monoclinic Ca₃Cl₈In₂ (C2/m) by r2SCAN+rVV10 → mass density 2.58 g cm⁻³, energy relative to competing phases 48 meV per atom, atomisation energy per atom 3.92 eV atom⁻¹
β-ditantalum nitride, (112̄2)-oriented surface by r2SCAN+rVV10 → surface energy per unit area 3.33 J/m²